Relaxed structures from a DFT study of perovskite SrZrO3 with 2 Nb for Zr and 1 Sr vacancy in 8 formula units; lowest arrangement found, stress-free

They can include metastable forms, forms that only their symmetry keeps from distorting, and reference structures, such as a clean host or a free molecule. Many lattices were held, and may come from another functional. Learned potentials proposed many of the starting structures, and made any amorphous part.

A crystal, started in the perovskite structure (2 Nb, 24 O, 7 Sr and 6 Zr atoms), loosely relaxed in PBEsol with the lattice free:
39
Lattice="8.1029 -0.0214 -0.0154 -0.0213 8.1411 -0.003 -0.0154 -0.003 8.103" pbc="T T T"
O 2.224 2.164 0.039
O 1.806 0.078 1.771
O 0.061 2.269 1.75
O 4.039 6.536 1.757
O 6.016 4.031 1.883
Nb 2.024 2.027 1.98
Zr 6.067 1.999 1.958
Zr 2.061 6.042 1.976
Zr 6.039 6.077 1.968
O 6.38 -0.002 2.296
O 4.003 1.791 2.264
O 2.189 3.996 2.336
O 0.01 5.929 2.354
O 1.745 1.803 3.97
Sr 4.132 3.901 4.009
Sr 0.046 4.022 4.004
O 5.654 5.877 4.025
O 2.253 6.446 4.007
Sr 0.109 7.964 4.024
Sr 4.149 8.013 4.017
O 6.257 2.242 4.075
O 2.184 4.06 5.622
O 8.075 5.891 5.672
O 6.359 0.046 5.777
O 4.116 1.784 5.798
Nb 6.089 1.998 6.042
Zr 2.04 2.059 6.06
Zr 6.03 6.046 6.058
Zr 2.049 6.062 6.063
O 5.941 3.966 6.201
O 1.769 0.033 6.28
O 8.057 2.261 6.299
O 4.041 6.533 6.269
O 5.943 1.642 8.007
Sr -0.003 0.038 8.067
Sr 3.908 0.088 8.058
Sr 7.943 4.126 8.083
O 1.588 5.941 8.074
O 6.46 6.278 8.061

A crystal, started in the perovskite structure (2 Nb, 24 O, 7 Sr and 6 Zr atoms), relaxed in PBEsol with the lattice free:
39
Lattice="8.1091 -0.0149 -0.0005 -0.0149 8.0957 0.018 -0.0005 0.018 8.1388" pbc="T T T"
O 1.877 2.44 0.019
O 6.201 1.835 0.084
Sr 4.179 8.061 0.109
O 6.425 3.979 1.83
O 4.114 2.325 1.86
O 4.039 5.742 1.871
O 2.418 8.094 1.893
Zr 1.976 2.001 2.011
Nb 6.088 2.016 2.012
Zr 1.981 6.085 1.992
Zr 6.101 6.092 2.041
O 5.753 0.059 2.258
O 8.035 1.806 2.388
O 1.809 4.045 2.389
O -0.007 6.266 2.469
Sr 3.943 4.048 3.93
O 5.821 2.305 4.016
Sr 7.993 4.037 3.977
Sr 4.06 0.008 4.144
O 2.257 1.785 4.093
O 5.793 5.731 4.081
O 2.242 6.291 4.157
Sr 0.118 8.102 4.171
O 6.233 8.086 5.652
O 8.102 2.344 5.878
O 2.36 4.108 5.897
O 0.051 5.764 5.892
Zr 2.011 2.01 6.148
Zr 6.079 1.996 6.094
Nb 2.021 6.09 6.115
Zr 6.087 6.088 6.106
O 1.764 8.019 6.235
O 3.982 6.365 6.348
O 4.049 1.683 6.375
O 5.84 4.031 6.386
Sr 8.02 4.041 7.99
Sr 3.991 4.077 8.09
O 1.863 5.735 8.089
O 6.14 6.226 8.151

A crystal, started in the perovskite structure (2 Nb, 24 O, 7 Sr and 6 Zr atoms), relaxed in r2SCAN+rVV10 with the lattice free:
39
Lattice="8.1278 -0.0142 -0.008 -0.0142 8.1158 0.0173 -0.008 0.0172 8.1559" pbc="T T T"
O 1.887 2.435 0.016
O 6.214 1.842 0.08
Sr 4.173 8.083 0.095
O 6.42 3.987 1.831
O 4.123 2.319 1.861
O 4.047 5.77 1.871
O 2.411 8.114 1.896
Zr 1.98 2.004 2.012
Nb 6.101 2.017 2.013
Zr 1.984 6.101 1.995
Zr 6.113 6.109 2.038
O 5.773 0.061 2.261
O 8.049 1.819 2.375
O 1.811 4.055 2.376
O -0.009 6.276 2.459
Sr 3.959 4.058 3.949
O 5.84 2.301 4.018
Sr 8.02 4.048 3.986
Sr 4.066 0.007 4.145
O 2.249 1.792 4.098
O 5.813 5.761 4.084
O 2.238 6.303 4.165
Sr 0.101 8.123 4.172
O 6.236 8.106 5.673
O 8.116 2.342 5.88
O 2.343 4.119 5.905
O 0.049 5.786 5.903
Zr 6.092 2 6.107
Nb 2.018 6.105 6.129
Zr 6.099 6.103 6.117
Zr 2.008 2.014 6.158
O 1.775 8.037 6.253
O 4.052 1.705 6.374
O 5.853 4.042 6.383
O 3.984 6.366 6.352
Sr 8.037 4.052 8.018
Sr 4.002 4.083 8.106
O 1.867 5.754 8.101
O 6.154 6.24 8.162

A crystal, started in the perovskite structure (2 Nb, 24 O, 7 Sr and 6 Zr atoms), relaxed in LDA with the lattice free:
39
Lattice="8.0404 -0.0148 0.0012 -0.0148 8.0278 0.0177 0.0012 0.0177 8.0748" pbc="T T T"
O 1.851 2.445 0.019
O 6.157 1.814 0.08
Sr 4.156 7.991 0.119
O 4.077 2.318 1.832
O 6.387 3.947 1.81
O 4.004 5.68 1.844
O 2.415 8.026 1.881
Zr 1.958 1.985 1.994
Nb 6.036 1.999 2.003
Zr 1.962 6.032 1.979
Zr 6.05 6.04 2.029
O 5.689 0.058 2.243
O 7.967 1.785 2.393
O 1.787 4.011 2.388
O -0.007 6.22 2.476
Sr 3.899 4.01 3.891
Sr 7.913 4.003 3.944
O 5.757 2.297 3.983
O 5.726 5.667 4.048
Sr 4.028 0.007 4.119
O 2.255 1.77 4.062
O 2.238 6.242 4.123
Sr 0.137 8.035 4.145
O 6.19 8.018 5.578
O 8.036 2.339 5.822
O 2.363 4.074 5.85
O 0.052 5.704 5.833
Zr 6.029 1.976 6.05
Zr 1.997 1.991 6.103
Nb 2.007 6.033 6.069
Zr 6.035 6.038 6.053
O 1.736 7.954 6.184
O 4.016 1.65 6.34
O 5.783 3.997 6.341
O 3.952 6.331 6.311
Sr 7.94 4.01 7.917
Sr 3.954 4.042 8.022
O 1.839 5.672 8.026
O 6.1 6.178 8.086
